Computed values

crystal  symmetry  method  result
KGdTa₂O₇  P4/mmm, #123  DFT-r2SCAN  mean Bader charge (K) 0.90 e; mean Bader charge (Gd) 2.23 e; mean Bader charge (Ta) 2.99 e; mean Bader charge (O) -1.30 e
NaNbAs₂O₇  P1, #1  DFT-r2SCAN  mean Bader charge (Na) 0.91 e; mean Bader charge (Nb) 2.84 e; mean Bader charge (As) 2.35 e; mean Bader charge (O) -1.21 e
CaPdZn₂  Cmcm, #63  DFT-r2SCAN  mean Bader charge (Ca) 1.38 e; mean Bader charge (Pd) -1.07 e; mean Bader charge (Zn) -0.15 e
Mg4Zn  I4/m  DFT-r2SCAN  mean Bader charge (Mg) 0.60 e; mean Bader charge (Zn) -2.42 e
MgFe₄(PO₄)₄  P1, #1  r²SCAN+U  mean Bader charge (Mg) 1.77 e; mean Bader charge (Fe) 1.74 e; mean Bader charge (P) 3.88 e; mean Bader charge (O) -1.52 e
MgHfP2  R-3m  DFT-r2SCAN  mean Bader charge (Mg) 1.68 e; mean Bader charge (Hf) 1.98 e; mean Bader charge (P) -1.83 e
LaPdGa₂Al  I-4m2, #119  DFT-r2SCAN  mean Bader charge (La) 1.49 e; mean Bader charge (Pd) -0.98 e; mean Bader charge (Ga) -0.87 e; mean Bader charge (Al) 1.24 e
Ca₂YAg₉  R-3m, #166  DFT-r2SCAN  mean Bader charge (Ca) 1.37 e; mean Bader charge (Y) 1.72 e; mean Bader charge (Ag) -0.49 e
PtGa₂I₄Cl₄  C2/m, #12  r²SCAN+rVV10  mean Bader charge (Pt) 0.03 e; mean Bader charge (Ga) 1.38 e; mean Bader charge (I) -0.11 e; mean Bader charge (Cl) -0.59 e
La(SeO₄)Cl  C2/m, #12  DFT-r2SCAN  mean Bader charge (La) 2.29 e; mean Bader charge (Se) 3.05 e; mean Bader charge (Cl) -0.72 e; mean Bader charge (O) -1.16 e
Zr₄TaFe₅  P4/mmm, #123  DFT-r2SCAN  mean Bader charge (Zr) 1.23 e; mean Bader charge (Ta) 0.78 e; mean Bader charge (Fe) -1.14 e
Sc₈AsSe₄S₃  R-3m, #166  DFT-r2SCAN  mean Bader charge (Sc) 1.61 e; mean Bader charge (As) -1.89 e; mean Bader charge (Se) -1.46 e; mean Bader charge (S) -1.72 e